When a surface Mo atom (bonded to 10 Mo, and to C of the adsorbate; level with the adsorbate-free surface's top heavy atom) beside intact adsorbed imidazole on clean (110) surface of molybdenum (surface coverage 0.89 nm⁻²) is calculated with r²SCAN ΔSCF on r²SCAN+rVV10 geometries (remark: its lab check passed, but had no case like this), the core-level Mo 3d5/2 binding energy (from the Fermi level, calibrated to one measured line) is 227.68 eV, the core-level Mo 3d5/2 binding-energy shift (relative to the substrate's own line) is -0.22 eV, the initial-state part of the Mo 3d5/2 shift (relative to the substrate's own line) is -0.11 eV and the final-state (screening) part of the Mo 3d5/2 shift (relative to the substrate's own line) is -0.11 eV.